Simulation summary

intermediate of the gas-phase ligand exchange ScCp2Cl + Al(CH3)3 → Sc(CH3)Cp2 + Al(CH3)2Cl, total spin 0, having both the existing and the new bonds | ωB97M-V//ωB97X-D3(BJ) (remark: not checked against measurements) | H(298 K) − ΣH(free reactants, 298 K) -113.2 kJ/mol
product complex of the gas-phase abstraction Cu(dmap)2 + OH → Cu(CH3N(CH3)CHCH(CH3)O)(dmap) + H2O, singlet; dmap: 1-dimethylamino-2-propoxide | PBE0-D3(BJ)//ωB97X-D3(BJ) (remark: not checked against measurements) | H(298 K) − ΣH(free reactants, 298 K) -190.9 kJ/mol